formula  space group  functional  result
YAuTe2  Ima2  r2SCAN+rVV10  ratio of bulk to shear moduli (K/G) 1.78; speed of longitudinal sound waves 3.29 km s⁻¹; sound velocity vT (shear mode) 1.86 km s⁻¹; Debye velocity 2.07 km s⁻¹; Debye temp. 205 K; lower limit of lattice thermal conductivity 0.43 W/mK
Ba3ScP3  Pnma  r2SCAN+rVV10  second-order elastic constant C11 55.2 GPa; second-order elastic constant C12 29.7 GPa; second-order elastic constant C13 22.9 GPa; second-order elastic constant C22 76.0 GPa; second-order elastic constant C23 25.1 GPa; second-order elastic constant C33 58.3 GPa
CsNiPdF6  C2  DFT-HSE06  calculated direct band gap 2.86 eV
Ba3Fe2Ga2Al2O12  P21  r2SCAN+U  E_above_hull 32 meV atom⁻¹; mass density 4.59 g/cm3
Zn2V3O8  P63mc  r2SCAN+U  electric field gradient Vzz at V 7.20 ×10²¹ V/m²; V quadrupolar asymmetry parameter ηQ 0.92; magnitude of the V quadrupole coupling constant 9.06 MHz; V NQR frequency ν_NQR (highest line) 1.77 MHz
HoTl  Pm-3m  DFT-r2SCAN  mean Ho Bader volume 19.3 Å³; mean Tl Bader volume 33.4 Å³
La8Cu3O16  P1  DFT-r2SCAN  shear elastic modulus 66.8 GPa; elastic modulus 174 GPa; Poisson's ratio 0.30; mass density 7.03 g/cm3; bulk modulus −V(∂P/∂V) 144 GPa; universal anisotropy 0.24
LaCoIrP2  I-4m2  DFT-r2SCAN  normalized volume derivative of the magnetic moment, (V/M)(dM/dV) 12.1; bulk modulus −V(∂P/∂V) 120 GPa
In2SnMoO8  Cmmm  DFT-r2SCAN  second-order elastic constant C44 59.4 GPa; second-order elastic constant C55 102 GPa; second-order elastic constant C66 28.4 GPa
ZrCu6Al6  Immm  DFT-r2SCAN  second-order elastic constant C11 224 GPa; second-order elastic constant C12 70.1 GPa; second-order elastic constant C13 92.6 GPa; second-order elastic constant C22 298 GPa; second-order elastic constant C23 57.1 GPa; second-order elastic constant C33 270 GPa
Cu2CdSnTe3Se  Cm  r2SCAN+rVV10  hole mass 15° off the bc-plane normal 0.32 mₑ; effective mass of holes at 15° to the c-axis 0.67 mₑ; effective mass of holes in the b direction 1.3 mₑ
CaCuMgF6  P-31c  DFT-r2SCAN  Cu magnetic moment 0.79 μ_B
TlBiMn2O6  R3  r2SCAN+U  effective density of states at the valence band edge at 300 K 5.6e+19 cm^-3; energy offset ΔE to the next same-spin valence band 0.12 eV; absolute energy difference between the majority- and minority-spin VBMs 1.15 eV
YAsTe  Pnma  r2SCAN+rVV10  electric field gradient Vzz at Y -0.58 ×10²¹ V/m²; Y quadrupolar asymmetry parameter ηQ 0.52; electric field gradient Vzz at As -27.8 ×10²¹ V/m²; As quadrupolar asymmetry parameter ηQ 0.35; magnitude of the As quadrupole coupling constant 209 MHz; As NQR frequency ν_NQR (highest line) 107 MHz
BaCa3Al8  R3m  DFT-r2SCAN  second-order elastic constant C11 107 GPa; second-order elastic constant C12 29.6 GPa; second-order elastic constant C13 27.9 GPa; second-order elastic constant C33 105 GPa; second-order elastic constant C44 36.4 GPa; second-order elastic constant C14 -2.2 GPa
V3RhN  Pm-3m  DFT-r2SCAN  average Bader charge of V 1.15 e; average Bader charge of Rh -1.59 e; average Bader charge of N -1.86 e